{"compound": "Ga2 O4 Sr1", "space_group": "Ama2", "method": "DFT-r2SCAN", "E_f [eV/atom]": -2.43}
{"compound": "Ag2 Ba8 Mg1", "space_group": "Cm", "method": "DFT-r2SCAN", "E_f [eV/atom]": -0.05}
{"compound": "In5 Mg1", "space_group": "Cmmm", "method": "DFT-r2SCAN", "E_f [eV/atom]": -0.04}
{"compound": "C₃H₅Cl₃MnN₂", "space_group": "C2/c", "method": "r²SCAN+rVV10", "E_f [eV/atom]": -0.52}
{"compound": "Cl6 Cu1 In1 Rb1", "space_group": "C2", "method": "r²SCAN+rVV10", "E_f [eV/atom]": -1.43}
{"compound": "Cu1 Sc2 Tm1", "space_group": "Pnma", "method": "DFT-r2SCAN", "E_f [eV/atom]": -0.12}
{"compound": "Co1 Mn1 Nb1", "space_group": "Imma", "method": "DFT-r2SCAN", "E_f [eV/atom]": -0.08}
{"compound": "Mo1 Rh2", "space_group": "Cmcm", "method": "DFT-r2SCAN", "E_f [eV/atom]": -0.25}
{"compound": "F7 In2 Tl1", "space_group": "Cmmm", "method": "DFT-r2SCAN", "E_f [eV/atom]": -2.67}
{"compound": "As1 Li1 Mn1 O5", "space_group": "P1̄", "method": "r²SCAN+U", "E_f [eV/atom]": -1.79}
{"compound": "Al1 Ni1 Ru1 Zn1", "space_group": "F4̄3m", "method": "DFT-r2SCAN", "E_f [eV/atom]": -0.43}
{"compound": "C2 Ga1 Ge1 Hf4", "space_group": "P6̄m2", "method": "DFT-r2SCAN", "E_f [eV/atom]": -0.87}
{"compound": "LuAl3(BO3)4", "space_group": "R32", "method": "DFT-r2SCAN", "E_f [eV/atom]": -3.07}
{"compound": "As1 C1 Hf3", "space_group": "Cmcm", "method": "DFT-r2SCAN", "E_f [eV/atom]": -1.03}
{"compound": "S6 Sb2 Ta3", "space_group": "P6₃/mcm", "method": "DFT-r2SCAN", "E_f [eV/atom]": -0.96}
{"compound": "Cl6 Re1 Sr1", "space_group": "R3̄", "method": "r²SCAN+rVV10", "E_f [eV/atom]": -1.64}
{"compound": "ScMnGe", "space_group": "P-62m", "method": "DFT-r2SCAN", "E_f [eV/atom]": -0.68}
{"compound": "Cu1 Ga1 Ni1 Pt1", "space_group": "F4̄3m", "method": "DFT-r2SCAN", "E_f [eV/atom]": -0.36}
{"compound": "ordered Ba₀.₅Sr₀.₅Ga", "space_group": "P4/mmm", "method": "DFT-r2SCAN", "E_f [eV/atom]": -0.38}
{"compound": "La4 Ni1 Te1", "space_group": "P2₁/m", "method": "DFT-r2SCAN", "E_f [eV/atom]": -0.65}
{"compound": "C₁₁H₁₀N₂", "space_group": "P1̄", "method": "r²SCAN+rVV10", "E_f [eV/atom]": 0.08}
{"compound": "Nb1 O8 Sc1 Si2", "space_group": "I4̄m2", "method": "DFT-r2SCAN", "E_f [eV/atom]": -3.15}
{"compound": "Tl2InPuBr8", "space_group": "P2/m", "method": "r²SCAN+rVV10", "E_f [eV/atom]": -1.24}
{"compound": "H3 S1 Tl1", "space_group": "Pmc2₁", "method": "r²SCAN+rVV10", "E_f [eV/atom]": -0.14}